Simulation summary

ordered Ge0.125Si0.875 (space group Pmn21), point defect P_Ge, 1 in every 4 substituted
functional: AM05
remark: doubtful: it includes the strain energy of another functional's geometry
substitution energy: 0.15 eV